Simulation summary

## NbWMoS6 (P3m1), +3% strain applied along the [11-20] axis
rev-vdW-DF2 results
mean density of states in a window of roughly ±0.2 eV centred on EF: 0.304 states/eV per atom

## L10 AuCu (P4/mmm), -4.5% biaxial strain in (100), no Poisson relaxation
optB88-vdW results
mean density of states in a window of roughly ±0.2 eV centred on EF: 0.280 states/eV per atom
Fermi-surface average of vF: 11.30 10⁵ m/s
strain-induced change in total energy: 67.88 meV atom⁻¹
average in-plane stress (tensile positive): -17.68 GPa

## Ti4MoGeSi2 (Imm2), +2.4% isotropic strain within the (001) plane
AM05 results
mean density of states in a window of roughly ±0.2 eV centred on EF: 0.654 states/eV per atom

## Ni3AgSn2Sb (Cm), -3% isotropic strain within the (100) plane
HISS results
mean density of states in a window of roughly ±0.2 eV centred on EF: 0.283 states/eV per atom
strain-induced change in total energy: 14.72 meV atom⁻¹
average in-plane stress (tensile positive): -4.289 GPa

## BaPbAsCl (Pmm2)
BEEF-vdW results
mean density of states in a window of roughly ±0.2 eV centred on EF: 0.216 states/eV per atom

## Hf2Ti2Al3 (P6/mmm)
AM05 results
mean density of states in a window of roughly ±0.2 eV centred on EF: 0.506 states/eV per atom

## Co3CuAl3 (R3m), -1.5% uniaxial strain along [0001]
DFT-PBEsol results
remark: doubtful
mean density of states in a window of roughly ±0.2 eV centred on EF: 0.721 states/eV per atom
spin polarization ratio near the Fermi energy: -35.02 %
largest atomic spin magnetic moment: 1.692 Bohr magnetons
strain-induced change in total energy: 2.323 meV atom⁻¹
uniaxial stress (tension positive): -4.151 GPa

## MnPtCoGe (F-43m)
r2SCAN+SOC results
mean density of states in a window of roughly ±0.2 eV centred on EF: 0.205 states/eV per atom
largest atomic spin magnetic moment: 3.871 Bohr magnetons
maximum absolute m_orb over all atomic sites: 0.039 Bohr magnetons